r²SCAN gives an H atom (of a hydroxyl; nearest O at 0.975 and 2.08 Å; its O has Zn at 2.00 Å (which has 5 O), Ga at 2.05 Å (6 O), In at 2.25 Å (6 O)) at interstitial H (charge -1; as a hydroxyl; nearest metals Zn at 2.5 Å, Ga at 2.8 Å, In at 2.9 Å, Zn at 3.0 Å and Ga at 3.1 Å) in amorphous InGaZnO4 generated with a cooling rate of 270 K/ps (remark: such values missed their lab check, which had only other elements; a learned potential made the glass; metals trap two of the electrons, and in HSE06 such forms are almost never as stable as charge +1; includes a lasting rearrangement of the glass) a ²H quadrupole coupling constant C_Q of 0.267 MHz and an electric field gradient asymmetry parameter of 0.00.